DFT-PBEsol gives a Pb-on-Ba substitution (Pb_Ba) in Ba2MnO4 (space group I4/mmm) (1-in-10 replacement) (remark: not the ground state) an electronic density of states near the Fermi level (within about 0.4 eV) of 0.241 states/eV per atom, a near-E_F spin polarization of 92.49 %, a total spin moment per cell of 15 μB and a highest spin moment of any atom of 2.478 μB.
r2SCAN+SOC gives In5Te2SeS2 (space group C2/m) an electronic density of states near the Fermi level (within about 0.4 eV) of 0.386 states/eV per atom.
DFT (LDA) gives an As-on-S substitution (As_S) (site 3 of 3) in PtS3TeTi (space group P3m1) (dopant: As, 16.7%) an electronic density of states near the Fermi level (within about 0.4 eV) of 0.501 states/eV per atom.
v2-sregTM predicts that a Sn-on-Al substitution (Sn_Al) (6-fold site) in Al5La3Ni (space group P-62m) (dopant: Sn, 10%) has an electronic density of states near the Fermi level (within about 0.4 eV) of 0.627 states/eV per atom.
BEEF-vdW gives Ta3Mo5 (space group P4/mmm) an electronic density of states near the Fermi level (within about 0.4 eV) of 0.595 states/eV per atom.
DFT (LDA) predicts that a P-on-Te substitution (P_Te) in Cu3SeTe3Ti (space group R3m) (1-in-12 replacement) has an electronic density of states near the Fermi level (within about 0.4 eV) of 0.637 states/eV per atom.
DFT (LDA) gives Mg9AlPd4Cu2 (space group P1) (close pair) an electronic density of states near the Fermi level (within about 0.4 eV) of 0.331 states/eV per atom.
r2SCAN+D3(BJ) predicts that a neutral missing Ti atom (v_Ti) in KS2Ti (space group R3m) (cell size N_atoms = 28) has an electronic density of states near the Fermi level (within about 0.4 eV) of 0.385 states/eV per atom.